Formula, Functional, Remark, log10 of the forward rate constant in s⁻¹ at 200 °C, log10 of the forward rate constant in s⁻¹ at 300 °C, log10 of the forward rate constant in s⁻¹ at 400 °C, "Common logarithm of the rate constant of the back reaction in s⁻¹ per site, at 300 °C and unit coverages"
the reaction cyclo[C(CH2CH3)CH2CH2CH2CH2CH2]* → cyclo[C(CH2CH3)CH2CH2CH2CH2CH]* + H* on Ru(0001), harmonic transition-state theory on optB88-vdW//rev-vdW-DF2, the same calculation in rev-vdW-DF2 missed its lab check on barriers, 7.5, 8.5, 9.2, 3.2
the reaction CH3CH2CH2* → CH3CH2CH* + H* on Mo(321), harmonic transition-state theory on RPBE//rev-vdW-DF2, -, 4.9, 6.2, 7.2, 5.7